gas-phase dissociative ionization e⁻ + Zn(SiMe3) → Zn⁺ + SiMe3 + 2 e⁻ by PBE0-D3(BJ)//ωB97X-D3(BJ) (remark: not checked against measurements) → thermochemical threshold energy at 0 K 9.94 eV
gas-phase dissociative ionization e⁻ + GaMe(O2CH) → Ga(O2CH)⁺ + CH3 + 2 e⁻ by B2GP-PLYP-D3(BJ)//ωB97X-D3(BJ) (remark: not checked against measurements) → thermochemical threshold energy at 0 K 10.30 eV